Calculated properties

Calculations on a (100)-oriented surface of tetragonal Pd6SnTe2 (space group I4mm) (4.0 Å thin film) with HSE12s (remark: doubtful: the k-mesh, or the interpolation on it, may be too coarse) yield an electron work function of 4.89 eV.

Calculations on NbV2Ga2 (space group C2/m) with HSE (remark: doubtful: it includes the strain energy of another functional's geometry) yield an E_form of -0.28 eV per atom.

Calculations on a neutral Te vacancy (V_Te) (next to 1 In, 2 La and 3 Sr) in monoclinic Sr2LaInTe4 (space group P2/m) (supercell of 32 atoms) with r²SCAN (remark: doubtful: the moment doesn't fit the electron count, so bands are partly filled on this k-mesh) yield a total magnetic moment per cell of 0.669 Bohr magnetons and a largest local magnetic moment (spin contribution) of 0.095 Bohr magnetons.

With GGA-PBEsol, we obtain for a (10-10)-oriented surface of hexagonal SrAu2Ga (space group P63/mmc) (11.7 Å thin film) an average DOS within approximately ±0.2 eV of the Fermi level of 0.589 states/eV per atom.

With HSE, we obtain for a (100) film of LaSnO (about 10 Å thick (on the ordered crystal's own axes)) (remark: doubtful) an average DOS within approximately ±0.2 eV of the Fermi level of 0.178 states/eV per atom.

With PBEsol+SOC, we obtain for a (010)-oriented surface of orthorhombic Fe2HfSi2 (space group Pbcm) (3.5 Å thin film) a net spin moment of 0.17 μB per atom.

With PBEsol+D3, we obtain for Bi3Sb2S (space group C2/m) an average DOS within approximately ±0.4 eV of the Fermi level of 0.478 states/eV per atom.

With N12, we obtain for a (11-20)-oriented surface of rhombohedral PtNiO2 (space group R-3m) (8.5 Å thin film) (remark: not the ground state) an electron work function of 4.66 eV.

Calculations on a neutral N vacancy (V_N) (next to 3 Al and 1 Sc) in monoclinic Sc2GaAl5N8 (space group Cm) (vs. pure elements, 32 atoms/cell) with r²SCAN yield an energy of formation of 5.42 eV.

With vdW-DF3-opt1, we obtain for Cs2As3 (space group Fmmm) an E_form of -0.49 eV per atom.

With HSE, we obtain for a (010)-oriented film of La5FeAg2 (approximately 12 Å thick, indexed in the unit cell of the ordered structure) an average DOS within approximately ±0.2 eV of the Fermi level of 0.724 states/eV per atom.

With HSE, we obtain for the (001) surface of Rb2PdH2 (space group I4/mmm) (19.0 Å film) a computed direct gap E_g,dir of 2.002 eV.

Calculations on a (110)-oriented surface of tetragonal Ti4Ru5Ge (space group P4/mmm) (8.6 Å thin film) with r²SCAN yield a mean nearest-neighbour (NN) spacing of 2.556 Å, a film thickness measured between the outermost atomic centers of 7.068 Å and a closest atom–atom distance of 2.468 Å.

With HSE, we obtain for Te at the P position (Te_P) in trigonal ordered InP0.5Sb0.5 (space group P3m1) (on 1 of 9 sublattice sites) an average DOS within approximately ±0.4 eV of the Fermi level of 0.136 states/eV per atom.

With AM05, we obtain for monoclinic CaPb2SnTe3S (space group Pm) (remark: doubtful: it includes the strain energy of another functional's geometry) an E_form of -0.66 eV per atom.

With GGA-PBEsol, we obtain for the (110) surface of RhZn (space group Pm-3m) (14.7 Å film) (remark: doubtful: the k-mesh, or the interpolation on it, may be too coarse) an average DOS within approximately ±0.2 eV of the Fermi level of 0.856 states/eV per atom.